| Crystal | Symmetry | System | Method | Result |
|---|---|---|---|---|
| AuW2P3 | No. 187 | - | r2SCAN+rVV10 | density ρ 11.13 g/cm^3; energy of cohesion 5.57 eV atom⁻¹; DOS at E_F 0.505 per eV per atom |
| CrRu3Si3 | Pnma | - | r2SCAN | maximum magnetic moment on an individual atom 2.63 Bohr magnetons; volume magnetization μ_0M 0.00 T; Fermi-level spin polarization magnitude 0.00 %; energy advantage of parallel spin alignment over the best alternative arrangement -272 meV per magnetic atom |
| Mo2ThBaRa4O12 | No. 2 | - | HSE06 | atomic volume 16.8 Å^3/atom |
| Ti2LaSrO5F | No. 26 | - | r2SCAN | density ρ 5.55 g/cm^3; E_hull (compound itself excluded from the hull) 92 meV/atom; energy of cohesion 6.48 eV atom⁻¹; DOS at E_F 0.10 per eV per atom |
| V5Cr2B12 | Immm | - | r2SCAN | maximum magnetic moment on an individual atom 1.21 Bohr magnetons; volume magnetization μ_0M 0.00 T; Fermi-level spin polarization magnitude 0.00 %; energy advantage of parallel spin alignment over the best alternative arrangement -60 meV per magnetic atom |
| Ag2Ir2O5 | Cmcm | - | r2SCAN | density ρ 10.15 g/cm^3; E_hull (compound itself excluded from the hull) 164 meV/atom; energy of cohesion 4.32 eV atom⁻¹ |
| VMnO4 | No. 4 | - | r2SCAN+U | bulk modulus K 100 GPa |
| Ge6AsTe6Br3 | R3m | (10-10) surface | r2SCAN+rVV10 | surface formation energy 0.26 J m⁻² |